Simulation summary

- NiLaGeSi [Pnma]: DFT-PBE heat of formation -0.75 eV atom⁻¹
- Ge$_{2}$Sc$_{2}$STe$_{4}$ [Cm]: MS2 (remark: doubtful: it includes the strain energy of another functional's geometry) heat of formation -0.77 eV atom⁻¹
- Hf$_{6}$C$_{5}$ [C2/m]: SevenNet-0 (machine-learned potential) heat of formation -0.94 eV atom⁻¹
- TaMoS2Se2 [P3m1]: vdW-DF-cx (remark: doubtful: it includes the strain energy of another functional's geometry) heat of formation -0.93 eV atom⁻¹
- K2Ba3Sr3 [R3m]: SevenNet-0 (machine-learned potential) heat of formation 0.08 eV atom⁻¹
- kagome-staircase manganese orthovanadate: PBE+U heat of formation -2.28 eV atom⁻¹
- Pt$_{3}$PdS$_{3}$Te [Pm]: DFT-PBEsol heat of formation -0.33 eV atom⁻¹
- CdGeCO [P3m1]: MACE-MPA-0 (machine-learned potential) heat of formation 0.28 eV atom⁻¹
- Ga2NBr [P-6m2]: rVV10 heat of formation -0.28 eV atom⁻¹
- ReVS2Se2 [P3m1]: DFT (LDA) (remark: doubtful: it includes the strain energy of another functional's geometry) heat of formation -0.65 eV atom⁻¹
- Sc3InAlN5 [Imm2]: DFT (LDA) (remark: doubtful: it includes the strain energy of another functional's geometry) heat of formation -1.67 eV atom⁻¹
- W$_{3}$Nb [P4/mmm]: SevenNet-0 (machine-learned potential) heat of formation -0.14 eV atom⁻¹
- Zn5SeTe4 [I-4]: DFT-PBE heat of formation -0.38 eV atom⁻¹
- Sn$_{2}$In$_{3}$CuAg$_{2}$ [Pm]: DFT-PBEsol heat of formation 0.03 eV atom⁻¹
- ordered K$_{0.5}$Li$_{0.5}$TaO$_{3}$ [R3m]: DFT-PBE heat of formation -2.28 eV atom⁻¹
- SnMgPb$_{4}$Te$_{6}$ [P$\bar{3}$m1]: r2SCAN+SOC (remark: doubtful: it includes the strain energy of another functional's geometry) heat of formation -0.47 eV atom⁻¹